DFT results

amorphous Si3N4 with 4.3 NH2 and 4.3 NH per nm², reaction [C5H9O2]* + MoCl5 → Cl* + [C5H9O2]MoCl4 at a full inhibitor layer of pivalic acid (bound by tBuCOOH + NH2* → C5H9O2* + NH3; 3.4 per nm²), 1.16 nm² cell by HSE06-D3(BJ)//r2SCAN+rVV10 (remark: not checked against measurements; from a constrained structure, not a true saddle; its edge-sharing tetrahedra may be unusually reactive; one patch of a glass that a learned potential made; the slab has a lower form) -> transition-state energy relative to the separated reactants 5.10 eV
bare Cu(111) surface, reaction HfCp(NMe2)3 → C11H22HfN3* + H* (by C-H scission; HfCp(NMe2)3 = (cyclopentadienyl)tris(dimethylamido)hafnium) at a full inhibitor layer of CF3COOH (bound by CF3COOH → C2O2F3* + ½ H2; 6.1 per nm²), less one molecule per cell,, 1.48 nm² cell by rev-vdW-DF2//r2SCAN+rVV10 (remark: not checked against measurements; an unconfirmed saddle; the inhibitors move aside, over an unknown barrier) -> transition-state energy relative to the separated reactants 0.20 eV, TS energy on the inhibited surface relative to that on the uninhibited surface, each at its best site 0.55 eV
bare Ru(0001) surface, reaction Ru(C6H6)(chd) → Ru(chd)* + C6H6* (Ru(C6H6)(chd) = (benzene)(1,3-cyclohexadiene)ruthenium) at a full inhibitor layer of aniline (bound by aniline → C6H6N* + ½ H2; 1.9 per nm²), 1.57 nm² cell by optB88-vdW//r2SCAN+rVV10 (remark: not checked against measurements; from a constrained structure, not a true saddle; the inhibitors move aside, over an unknown barrier; the top may be a constrained point on the way into the layer) -> transition-state energy relative to the separated reactants 0.25 eV, TS energy on the inhibited surface relative to that on the uninhibited surface, each at its best site 2.64 eV
amorphous SiO2 with 4.1 Si-CH3 per nm², etch step (*O)2Si(CH3)2 + HF(g) + H2O(g) → (*O)SiF(CH3)2 + *OH + H2O(g) (HF breaking the Si-O back bond, with H2O as the proton's relay), at the Si that starts bonded to O at 1.64, O at 1.65, C at 1.84 and C at 1.85 Å, whose 1.65 Å bond breaks, 1.45 nm² cell by r2SCAN+rVV10 (remark: this method missed its lab check on barriers; may include the release of crowding strain; one patch of a glass that a learned potential made; one site of one small amorphous model) -> transition-state energy relative to the separated reactants 0.12 eV, reverse barrier from the adsorbed products 1.06 eV
bare W(110) surface, reaction Zr(NMe2)4 → C8H23N4Zr* + H* (by C-H scission; Zr(NMe2)4 = tetrakis(dimethylamido)zirconium) at a full inhibitor layer of bis(dimethylamino)dimethylsilane (bound by SiMe2(NMe2)2 → SiC4H12N* + C2H6N*; 1.3 per nm²), 1.48 nm² cell by optB88-vdW//r2SCAN+rVV10 (remark: not checked against measurements) -> transition-state energy relative to the separated reactants 0.75 eV, energy barrier with respect to the adsorbed state 1.72 eV, TS energy on the inhibited surface relative to that on the uninhibited surface, each at its best site 3.83 eV
amorphous HfO2 with 6.7 OH per nm², reaction O-[C3H9Si]* + HfCl4 → O-HfCl3* + [C3H9Si]Cl at a full inhibitor layer of (dimethylamino)trimethylsilane (bound by SiMe3(NMe2) + H* → SiC3H9* + C2H7N; 2.5 per nm²), less one molecule per cell,, 1.19 nm² cell by HSE06-D3(BJ)//r2SCAN+rVV10 (remark: not checked against measurements; one patch of a glass that a learned potential made) -> transition-state energy relative to the separated reactants -0.28 eV, energy barrier with respect to the adsorbed state 2.43 eV, reaction energy from the separated reactants to the adsorbed products -1.44 eV, ΔE, separated reactants → separated products -0.61 eV
a-Al₂O₃ (7.2 OH/nm²), reaction Mo(CO)6 → Mo(CO)5* + CO at a full inhibitor layer of methanesulfonic acid (bound by MeSO3H + OH* → CH3SO3* + H2O; 3.6 per nm²), 1.11 nm² cell by r2SCAN+rVV10 (remark: not checked against measurements; an unconfirmed saddle; one patch of a glass that a learned potential made; the slab has a lower form) -> transition-state energy relative to the separated reactants 2.35 eV, energy barrier with respect to the adsorbed state 2.87 eV
a-Ta₂O₅ (4.7 OH/nm²), reaction O-H* + MoO2Cl2 → O-MoOCl2(OH)* at a full inhibitor layer of trimethoxy(propyl)silane (bound by Si(nPr)(OMe)3 + H* → SiC5H13O2* + CH4O; 1.6 per nm²), 1.27 nm² cell by rev-vdW-DF2//r2SCAN+rVV10 (remark: not checked against measurements; one patch of a glass that a learned potential made; the slab has a lower form) -> transition-state energy relative to the separated reactants 0.42 eV, energy barrier with respect to the adsorbed state 1.23 eV, TS energy on the inhibited surface relative to that on the uninhibited surface, each at its best site 1.85 eV, reaction energy from the separated reactants to the adsorbed products -0.85 eV